{"formula": "W native oxide, modeled as a-WO3 with 4.1 OH/nm²", "case": "bis(ethylcyclopentadienyl)ruthenium adsorbed, supercell area of 1.46 nm²", "xc": "transition-state theory on HSE06-D3(BJ)//r2SCAN+rVV10", "remark": "not checked against measurements; one patch of a glass that a learned potential made", "Arrhenius desorption activation energy of the intact molecule at 250 °C [eV]": 1.13, "log10 of the rate coefficient for molecular desorption in s⁻¹ at 150 °C": 4.4, "log10 of the rate coefficient for molecular desorption in s⁻¹ at 250 °C": 7.0, "log10 of the rate coefficient for molecular desorption in s⁻¹ at 350 °C": 8.7, "log10 of the rate coefficient for molecular desorption in s⁻¹ at 450 °C": 9.9}
{"formula": "NaTl-type LiCd", "sg": "Fd-3m", "case": "r2SCAN structure", "xc": "HSE06", "ballistic conductance per unit area across the (001) plane [×10¹⁵ S/m²]": 0.752, "ballistic conductance per unit area across the (110) plane [×10¹⁵ S/m²]": 0.730, "ballistic conductance per unit area across the (111) plane [×10¹⁵ S/m²]": 0.756}
{"formula": "SrTiO3 in its perovskite form", "case": "(001) film clamped to the lattice of SrMoO3, space group Ima2", "xc": "PBEsol", "remark": "not checked against measurements", "strain energy referenced to the fully relaxed, stress-free cell [meV per formula unit]": 16.2, "average in-plane stress σ_avg (> 0 for tension) [GPa]": 3.1, "misfit strain u_m (biaxial, u_m > 0 for tension) [%]": 1.50}
{"formula": "polar o-phase (Pca21) HfO2 containing uncompensated O vacancies at a site concentration of 6.25%", "case": "fully relaxed Hf32O60 supercell", "xc": "r2SCAN", "remark": "not checked against measurements", "B_VRH [GPa]": 202, "shear modulus (Voigt–Reuss–Hill average) [GPa]": 113}
{"formula": "TaCl5* + NH2* formation from Ta(NH2)Cl5* on the (10-11) plane of ε-TaN with a terminating N layer", "xc": "optB88-vdW//rev-vdW-DF2", "remark": "the same calculation in rev-vdW-DF2 missed its lab check; further bonds break past the saddle", "E_a from the adsorbed reactant [eV]": 0.46}
{"formula": "the reaction CH2NCH* → CH2N* + CH* on Ru/Si-terminated CsCl-type RuSi(110)", "xc": "r2SCAN+rVV10//rev-vdW-DF2", "remark": "the same calculation in rev-vdW-DF2 missed its lab check", "E_a from the adsorbed reactant [eV]": 0.99}
{"formula": "monolayer MoS2, after adsorbing 8.6 Cl per nm²", "case": "1.40 nm² cell", "xc": "r2SCAN+rVV10", "remark": "a rebuilt layer, which a real surface needn't reach", "ΔV_vac relative to the unmodified surface, referenced to the bulk-like potential in the slab interior [eV]": 1.31}
{"formula": "the reaction CH3I* → CH3* + I* on Si-terminated TaSi2(10-12)", "xc": "rev-vdW-DF2", "remark": "not checked against measurements; the surface itself rearranges", "reaction energy for separately adsorbed reactants and products [eV]": -1.69}
{"formula": "amorphous Ga-Zn oxide (Ga:Zn = 1:1)", "case": "Zn atom (neighbours O at 1.94, 1.97, 2.01 and 2.07 Å; nearest metal Ga at 2.94 Å; 2.45 Å from the defect) at interstitial H (charge 0; as H on metal; nearest metals Zn at 1.7 Å, Zn at 2.4 Å, Ga at 2.6 Å, Zn at 2.9 Å and Ga at 3.0 Å)", "xc": "LAK on r2SCAN geometries", "remark": "a learned potential made the glass; the isotropic part lacks core polarization; this form is never the stable one in HSE06", "isotropic part of the ⁶⁷Zn hyperfine interaction [MHz]": -8.7, "smallest-magnitude principal value of the ⁶⁷Zn hyperfine tensor [MHz]": -6.8, "intermediate-magnitude ⁶⁷Zn A-tensor principal component [MHz]": -8.7, "principal ⁶⁷Zn hyperfine coupling constant of largest magnitude [MHz]": -10.8}
{"formula": "amorphous multicomponent oxide with In, Ga and Zn cations in a mole ratio of 2:1:2", "case": "Ga atom (bonded to 5 O; 3.26 Å from the defect) at interstitial H (charge -1; as H on metal; nearest metals Ga at 1.7 Å, Ga at 1.8 Å, In at 2.7 Å, Zn at 3.0 Å and Ga at 3.3 Å)", "xc": "r2SCAN", "remark": "such values missed their lab check; a learned potential made the glass; usually not the lowest form at this charge", "gallium-71 quadrupolar coupling C_Q [MHz]": 9.1, "quadrupolar asymmetry parameter η_Q": 0.62}
{"formula": "gaseous SnMe3(OAc)", "case": "name: (acetato)trimethyltin", "xc": "ωB97X-D3(BJ)", "ZPE [eV]": 4.364}
{"formula": "Rh", "sg": "Fm-3m, No. 225", "case": "free-standing (110) slab, 1.21 nm thick,, d = 9 ML, current parallel to [001], T = 300 K", "xc": "r2SCAN", "remark": "not checked against measurements; magnetic here, unlike the bulk, perhaps spuriously; functionals differ widely on its moments", "conductance per unit width in the ballistic limit (Fermi energy shifted by -0.2 eV) [G₀/nm]": 22.5, "conductance per unit width in the ballistic limit (Fermi energy shifted by -0.1 eV) [G₀/nm]": 22.5, "conductance per unit width in the ballistic limit (Fermi energy shifted by +0.1 eV) [G₀/nm]": 24.6, "conductance per unit width in the ballistic limit (Fermi energy shifted by +0.2 eV) [G₀/nm]": 26.3}
{"formula": "an isolated pair of neutral Al and Rb atoms", "case": "lowest electronic state found, the interaction energy over the bare nuclei's repulsion", "xc": "scalar-relativistic r2SCAN", "remark": "not checked against measurements", "interatomic screening function at 1.8 Å separation": 0.00165, "interatomic screening function at 2 Å separation": 0.000945, "interatomic screening function at 2.2 Å separation": 0.000500, "interatomic screening function at 2.4 Å separation": 0.000207, "interatomic screening function at 2.6 Å separation": 1.4e-05, "interatomic screening function at 2.8 Å separation": -0.000106}
{"formula": "wurtzite Al0.67Sc0.33N with Ge on 12.5% of the cation sites and compensating vacancies on 4.17% of the cation sites", "case": "stress-free, one quasi-random Al24Sc16Ge6N48 cell, single domain", "xc": "LDA", "remark": "the same calculation in r2SCAN+rVV10 missed its lab check", "33 component of the piezoelectric strain tensor d [pm/V]": 22.1, "31 component of the piezoelectric strain tensor d [pm/V]": -7.4, "15 component of the piezoelectric strain tensor d [pm/V]": -3.2, "clamped-film piezoelectric coefficient d33,f along c [pm/V]": 13.23}
{"formula": "free pair of neutral tellurium and platinum atoms", "case": "lowest-lying state found, central collision (b = 0), energy in the centre-of-mass frame", "xc": "scalar-relativistic ωB97M-V", "remark": "not checked against measurements", "distance of closest approach at 300 eV [Å]": 1.019, "distance of closest approach at 1000 eV [Å]": 0.765, "distance of closest approach at 3000 eV [Å]": 0.564}
{"formula": "HfCuSi", "sg": "Pnma, No. 62", "case": "r2SCAN-relaxed structure, b < a < c", "xc": "LAK", "ballistic conductance per unit area across the (001) plane [×10¹⁵ S/m²]": 0.342, "ballistic conductance per unit area across the (100) plane [×10¹⁵ S/m²]": 0.480, "ballistic conductance per unit area across the (010) plane [×10¹⁵ S/m²]": 0.375, "ballistic conductance per unit area across the (110) plane [×10¹⁵ S/m²]": 0.399, "ballistic conductance per unit area across the (101) plane [×10¹⁵ S/m²]": 0.446, "ballistic conductance per unit area across the (011) plane [×10¹⁵ S/m²]": 0.372}
{"formula": "clean (111) surface of copper", "case": "bis(cyclopentadienyl)ruthenium adsorbed on a full inhibitor layer of ethanol (bound by EtOH → C2H5O* + ½ H2; 4.7 per nm²), lateral cell area 1.48 nm², under 10 Pa of gas", "xc": "transition-state theory on optB88-vdW//r2SCAN+rVV10", "remark": "not checked against measurements; the inhibitors move aside, over an unknown barrier; with estimated vibrations", "log10 of the equilibrium fractional coverage by the intact molecule at 250 °C, ignoring reactions": -6.4}
{"formula": "complex of one indium vacancy and 2 hydrogen atoms near the a-HfO2/a-In3GaZn2O8 interface", "case": "3.2 Å into the a-In3GaZn2O8 from interface 1", "xc": "r2SCAN", "remark": "one site in one model; includes a wider rearrangement of the stack; not checked against measurements", "binding energy relative to 2 separated H interstitials 6.3 Å deep in amorphous In3GaZn2O8 (positive for binding), with the Fermi level at the a-In3GaZn2O8 VBM [eV]": 0.35}
{"formula": "amorphous In-Ga-O with In:Ga = 1:1", "case": "In atom (neighbours O at 2.08, 2.13, 2.14, 2.17, 2.23 and 2.27 Å; nearest metal Ga at 2.98 Å; 3.66 Å from the defect) at an O vacancy (charge +2; the missing O was bonded to 2 In and 1 Ga; nearest metals In at 2.1 Å, In at 2.4 Å, Ga at 2.6 Å, Ga at 3.6 Å and In at 3.7 Å)", "xc": "r2SCAN", "remark": "not checked against measurements; a learned potential made the glass; includes a lasting rearrangement of the glass; without the cell's charged background, about 0.2 eV higher per unit of positive charge; with the core hole its sign may differ", "initial-state ΔBE(In 1s) vs. the In mean in the defect-free film [eV]": -0.73, "initial-state In 1s core-level shift (CLS) from the same atom's binding energy in the pristine structure [eV]": -0.65}
{"formula": "In-As bond breaking by H2O in the water-solvated InCl2(H2O)-AsH2 cluster model of InAs", "case": "hydrolytic cleavage in neat water with 3 additional explicit waters", "xc": "ωB97M-V/SMD//B3LYP-D4", "remark": "this method missed its lab check; includes the metal's uptake of water; the metal may hold too few waters", "electronic energy of the entrance-channel complex relative to the separated-reactant asymptote [kJ/mol]": -46.6, "electronic energy of the first transition state relative to the separated reactants (H transfer) [kJ/mol]": 50.6, "electronic energy of the intermediate relative to the separated reactants (with the bond whole and no new group other than water on the metal) [kJ/mol]": -5.9, "ΔE(TS2, In–As cleavage) relative to separated reactants [kJ/mol]": 7.0, "electronic energy ΔE of the product complex referenced to the free reactants [kJ/mol]": 2.8}
{"formula": "clean (0001) surface of ruthenium", "case": "reaction AlMe2(OiPr) → AlMe(OiPr)* + Me* (AlMe2(OiPr) = isopropoxodimethylaluminium) at a full inhibitor layer of (dimethylamino)trimethylsilane (bound by SiMe3(NMe2) → SiC5H14N* + ½ H2; 1.9 per nm²), less one molecule per cell,, lateral cell area 1.57 nm², under 10 Pa of gas", "xc": "transition-state theory on r2SCAN+rVV10", "remark": "not checked against measurements; an unconfirmed saddle; with estimated vibrations", "log10 of the net rate per site in s⁻¹ at 150 °C, ignoring competing reactions": 4.4, "log10 of the net rate per site in s⁻¹ at 250 °C, ignoring competing reactions": 4.3, "log10 of the net rate per site in s⁻¹ at 350 °C, ignoring competing reactions": 4.2}
{"formula": "α-Al2O3", "sg": "R-3c, No. 167", "case": "antimony dopant on an aluminum site (Sb_Al), charge 0, atom: O with 3 Al at 1.81 to 1.91 Å, 1 Sb at 2.12 Å and 1 O at 2.32 Å, 2.1 Å from the defect", "xc": "PBEsol ΔSCF on r2SCAN geometries", "remark": "such values missed their lab check", "change in oxygen 1s binding energy from its perfect-crystal value [eV]": -0.62}
{"formula": "Al(NMe2)3 adsorbed on bare Ge(100), with buckled dimers (p(2×2))", "case": "undissociated, 0.78 molecules/nm²", "xc": "ωB97M-V//r2SCAN+rVV10", "remark": "the same calculation in r2SCAN+rVV10 missed its lab check; counts from the monomer, though the vapour can be largely dimers", "E_ad (negative values indicate attraction to the surface) [eV]": -2.93}
{"formula": "Rh_i in a-SiCN:H ([H] = 39 at.%)", "case": "net charge +1, mean of the cells", "xc": "r2SCAN", "remark": "the glass is a bond-switching model", "q_Bader(Rh) at the migration saddle [e]": 0.04, "total spin moment at the transition state (TS) of the hop [μB]": 0, "nearest-neighbor distance of Rh at the transition state of migration [Å]": 1.62, "E_strain of the glass (transition state of migration) [eV]": 4.29}